Computed values

At the PBEsol level, the N-ended (111) surface of TiN (Fm-3m) (unreconstructed) (remark: not checked against measurements) shows a γ$_{surf}$ (chemical potentials midway between the pure elements' limits) of 3.85 J/m2.

According to HSE06//r2SCAN+rVV10, the removal of one surface atom as H2O(g) on silanol-terminated alpha-cristobalite SiO$_2$ (101) surface (4.9 single OH/nm²) after a HF uptake of 3.7 molecules/nm² (1.63 nm² surface cell) (remark: not checked against measurements; an upper bound) has a minimum removal energy over the sites sampled, any ligands coming from the surface of 0.62 eV.

According to r2SCAN+rVV10, a free-standing (111) film of 5 cation layers cut from polar orthorhombic (Pca21) HfO2 (polar axis c, with 1 × (Cl⁻ added on the positive face and H⁺ added on the negative face) per 45 Å² cell) (remark: not checked against measurements) has a polar displacement in the middle of the film as a fraction of the bulk value, along the bulk displacement direction of 103 %, a size of the in-plane polar shift between the cation and anion sublattices in the middle of the film of 0.233 Å and a polar shift of the cation sublattice against the anion sublattice at the slab center, toward the positive face of 0.180 Å.

According to ωB97M-V//PBE0-D3(BJ), the gas-phase reaction ReBr4 → ReBr3 + Br (remark: a ground state's spin is unsure) has a bond dissociation enthalpy at 298 K of 238.4 kJ/mol, a reaction Gibbs energy, Δ$_r$G, at T = 298 K and p = 1 bar of 196 kJ/mol, a reaction Gibbs energy, Δ$_r$G, at T = 500 K and p = 1 bar of 167 kJ/mol and a reaction Gibbs energy, Δ$_r$G, at T = 700 K and p = 1 bar of 137 kJ/mol.

According to r²SCAN, $\mathrm{Li_{C}}$ in cubic diamond (carbon) (+1 charge state with 2 unpaired electrons, Li displaced from the lattice site on relaxation) has a Li off-site displacement Δr of 0.54 Å.

At the r²SCAN level, an O atom (bonded to 3 In and 1 Zn; 3.48 Å from the defect) at an O vacancy holding two H (charge 0; as two H on metals; the missing O was bonded to 2 In and 2 Zn; nearest metals In at 2.2 Å, In at 2.2 Å, Zn at 2.6 Å, Zn at 3.1 Å and In at 3.7 Å) in amorphous In-Ga-Zn oxide (In:Ga:Zn = 2:1:2) (remark: such values missed their lab check; a learned potential made the glass) shows an electric quadrupole coupling constant C_Q of the O-17 nucleus of -2.70 MHz and a η (EFG) of 0.69.

According to transition-state theory on r2SCAN+rVV10, (cyclopentadienyl)tris(dimethylamido)hafnium adsorbed on a full inhibitor layer of butanal (bound by butanal → C4H7O* + ½ H2; 3.8 per nm²), less one molecule per cell, on Ru (0001), bare (1.57 nm² supercell) (remark: not checked against measurements; the inhibitors move aside, over an unknown barrier; with estimated vibrations) has an activation energy for molecular desorption from the Arrhenius equation at 250 °C of 0.85 eV, a log10 of the attempt frequency for molecular desorption in s⁻¹ at 250 °C of 19.1, a lg(k$_{des}$/s⁻¹), molecular desorption, T = 150 °C of 9.0, a lg(k$_{des}$/s⁻¹), molecular desorption, T = 250 °C of 10.9 and a lg(k$_{des}$/s⁻¹), molecular desorption, T = 350 °C of 12.2.

At the r²SCAN level, an In atom (neighbours O at 2.10, 2.10, 2.16 and 2.60 Å; nearest metal Zn at 2.91 Å; 2.24 Å from the defect) with the most spin in its sphere at an O vacancy (charge +1; the missing O was bonded to 1 In and 2 Zn; nearest metals Zn at 1.7 Å, In at 2.2 Å, Zn at 2.3 Å, Zn at 3.7 Å and In at 4.0 Å) in amorphous InGaZnO$_4$ with a low mass density of 5.24 g cm⁻³ (remark: not checked against measurements; a learned potential made the glass; this method's Ga and In couplings were 30 to 70% too small in two measured radicals; the isotropic part lacks core polarization; this form is never the stable one in HSE06) shows a ¹¹⁵In hyperfine tensor average (A$_{xx}$ + A$_{yy}$ + A$_{zz}$)/3 of 2951 MHz, a principal value of A(¹¹⁵In) with the smallest magnitude of 2866 MHz, a ¹¹⁵In HFCC (intermediate-magnitude principal component) of 2868 MHz and a principal value of A(¹¹⁵In) with the largest magnitude of 3121 MHz.

At the optB86b-vdW on r2SCAN geometries level, dissolved Ru in W2C (P-31m) (rich limits set by the pure elements or spontaneous vacancies, ignoring other compounds) (remark: the same calculation in r2SCAN missed its lab check) shows an equilibrium activation energy for diffusion by the W vacancy mechanism, relative to its most stable site (W-rich limit) of 4.22 eV and an equilibrium activation energy for diffusion by the W vacancy mechanism, relative to its most stable site (C-rich limit) of 4.14 eV.

At the PBEsol + dilute-defect thermodynamics with r2SCAN vibrations level, $\mathrm{Rh_{i}}$ in rhodium silicide (No. 198) (lowest-energy non-dumbbell interstitial found, in an open site) (remark: not checked against measurements) shows a log10 of the equilibrium defect concentration per lattice site at 400 °C in the stoichiometric crystal of -28.3, a log10 of the equilibrium defect concentration per lattice site at 400 °C with 0.2 at.% excess Rh of -23.0 and a log10 of the equilibrium defect concentration per lattice site at 400 °C with 0.2 at.% excess Si of -35.1.

According to r2SCAN ΔSCF, an O atom (neighbours Ga at 1.80 Å (which has 4 O), Zn at 1.91 Å (4 O), In at 2.19 Å (5 O); 2.47 Å from the defect) at interstitial H (charge -1; as H on metal; nearest metals In at 1.8 Å, Zn at 2.0 Å, In at 2.8 Å, In at 2.9 Å and Ga at 2.9 Å) in a-InGaZnO (In:Ga:Zn = 2:1:1) (remark: not checked against measurements; a learned potential made the glass; usually not the lowest form at this charge; without the cell's charged background, about 0.2 eV higher per unit of positive charge) has a core-electron binding energy shift ΔCEBE of O 1s from the O mean in the defect-free film of -0.39 eV.

At the rev-vdW-DF2 level, the reaction Si2H6* → SiH3SiH2* + H* on Si-terminated ZrSi2(021) (axes c < a < b) (remark: this method missed its lab check; a pose with a barely broken bond is lower) shows an activation energy from the adsorbed reactant of 0.08 eV.

At the scalar-relativistic r2SCAN level, a free pair of neutral vanadium and palladium atoms (lowest-lying state found, central collision (b = 0), energy in the centre-of-mass frame) (remark: not checked against measurements; r2SCAN's free V atom has a configuration that isn't the lowest in CCSD(T)) shows a minimum internuclear distance at a collision energy of 1 eV of 1.693 Å, a minimum internuclear distance at a collision energy of 3 eV of 1.610 Å, a minimum internuclear distance at a collision energy of 10 eV of 1.450 Å, a minimum internuclear distance at a collision energy of 30 eV of 1.260 Å, a minimum internuclear distance at a collision energy of 100 eV of 1.024 Å and a minimum internuclear distance at a collision energy of 300 eV of 0.807 Å.

At the HSE06 level, the $\mathrm{Sn_{Si}}$–$\mathrm{Fe_{i}}$ pair in silicon (charge +1, spin 3/2, about C2v symmetry, nucleus: Si with 4 Si at 2.33 to 2.36 Å, 4.8 Å from the atom with the most spin, mean of 2 alike) (remark: the isotropic part lacks core polarization) shows a ²⁹Si A-tensor principal component of least magnitude of -1.43 MHz, an intermediate-magnitude principal value of the ²⁹Si hyperfine tensor of -1.56 MHz and a largest-magnitude principal component of A(²⁹Si) of -3.19 MHz.

According to transition-state theory on r2SCAN+rVV10, (cyclopentadienyl)tris(dimethylamido)hafnium adsorbed on a full inhibitor layer of aniline (bound by aniline → C6H6N* + ½ H2; 2.0 per nm²) on W (110), bare (cell footprint 1.48 nm², gas pressure set to 10 Pa) (remark: not checked against measurements; its electronic state is in doubt; with estimated vibrations) has a log10 of the equilibrium fractional coverage by the intact molecule at 250 °C, ignoring reactions of -5.4.

At the vdW-DF2 level, BuPO3H2 adsorbed on Mo(110), with half a layer of O in threefold hollows (2×1) (coverage 0.55 × 10¹⁴ cm⁻², molecular state) (remark: at best metastable, as a reacted form is lower in r2SCAN+rVV10) shows a shortest O-Mo bond length between adsorbate and surface of 2.25 Å.

At the transition-state theory on optB88-vdW//r2SCAN+rVV10 level, the reaction OH* + pyrrole → NC4H4* + H2O on amorphous Al$_2$O$_3$ surface with an OH density of 7.2 nm⁻² (cell footprint 1.11 nm², gas pressure set to 10 Pa) (remark: r2SCAN+rVV10 missed its lab check on sticking probabilities; includes a surface proton's move; one patch of a glass that a learned potential made; other bonds change too; the slab has a lower form) shows an Arrhenius activation energy for reaction from the adsorbed state (250 °C) of 1.01 eV and a log10 of the rate constant from the adsorbed state in s⁻¹ at 250 °C of 1.8.

At the transition-state theory on optB88-vdW//r2SCAN+rVV10 (no better than guessing on published processes) level, the initial uptake of HfCl4 after the inhibitor pyridine (100 Pa; a layer with a one-molecule gap in each cell wherever it stays) on adsorbate-free Cu(111) paired with AlN(0001) bearing one NH$_2$ or NH$_3$ on each surface Al atom in a 3:1 ratio (precursor pressure of 10 Pa) (remark: r2SCAN+rVV10 missed its lab check on sticking probabilities; first steps on ideal surfaces, not a film's selectivity; the limits are for a further step that takes 1 s or no time; this approach missed its lab check on selectivity; uptake on Cu(111) is rough) shows a lower estimate of log10 of the relative uptake rate, Cu(111) vs. AlN, at T = 150 °C of -8.0, a lower estimate of log10 of the relative uptake rate, Cu(111) vs. AlN, at T = 250 °C of -9.3, a lower estimate of log10 of the relative uptake rate, Cu(111) vs. AlN, at T = 350 °C of -9.6, an upper limit of the log10 uptake-rate ratio Cu(111)/AlN at 150 °C of 0.0, an upper limit of the log10 uptake-rate ratio Cu(111)/AlN at 250 °C of 0.3 and an upper limit of the log10 uptake-rate ratio Cu(111)/AlN at 350 °C of 0.9.

According to RPBE//r2SCAN+rVV10, the reaction H* + H* → H2(g) (recombinative desorption) at the two atoms of one dimer (Ge-H and Ge-H) on otherwise clean Si$_{0.5}$Ge$_{0.5}$(001)-(2×1) coherently strained to Si (−2.0% strain) (2.36 nm² surface cell) (remark: not checked against measurements; one random arrangement of the alloy; other bonds change too; the surface rearranged as it relaxed) has a reaction energy to the separated products of 0.66 eV, an energy change of reaction up to the adsorbed products of 0.69 eV and an E$_{des}$ of the gaseous product of -0.03 eV.

According to ωB97M-V/C-PCM//B3LYP-D4, the aqueous cleavage of the Si-O bond of Si(OSi(OH)3)(OH)2-OSi(OH)3 (a cluster model of SiO2) by water (3 further explicit waters, in pure water, associative path) (remark: this method missed its lab check; in ωB97M-V/SMD it lies below a neighboring minimum, so is no barrier from that side; a structure keeps a stray imaginary mode) has a Gibbs energy ΔG of the Si–O bond-breaking transition state TS3 at 25 °C referenced to infinitely separated reactants of 66.0 kJ/mol.

According to HSE06 on r2SCAN+rVV10 geometries, DyAlO3 (Pnma) (remark: 4f levels left out) has a computed E$_g$ of 7.43 eV.

According to r²SCAN, $\mathrm{Cr_{i}}$ in zinc-blende boron phosphide (remark: a lower state may be missing) has an unpaired-electron count n$_{unp}$ at a net charge of +2 of 2, an unpaired-electron count n$_{unp}$ at a net charge of +1 of 1, an unpaired-electron count n$_{unp}$ at a net charge of 0 of 0.0, a local magnetic moment on the Cr atom in charge state +2, within its PAW sphere of 1.16 Bohr magnetons and a local magnetic moment on the Cr atom in charge state +1, within its PAW sphere of 0.61 Bohr magnetons.

At the r2SCAN+rVV10 level, pyridine adsorbed on amorphous Si3N4 with 4.3 NH2 and 4.3 NH per nm² (coverage 0.86 × 10¹⁴ cm⁻², molecular state) (remark: one small patch, and a learned potential made the glass; the surface is metastable, as it has a lower form) shows an E$_{def}$,surf of 0.48 eV, an energy cost of distorting the adsorbate from its free geometry to its adsorbed geometry of 0.02 eV, an E$_{int}$ between the deformed adsorbate and surface of -1.23 eV and a dispersion component of the adsorption energy from the nonlocal correlation functional of -0.37 eV.

According to CCSD(T)//ωB97X-D3(BJ), WCl$_3$Br → WCl$_2$Br + Cl (gas phase) (remark: not checked against measurements) has a BDE at 0 K of 3.76 eV.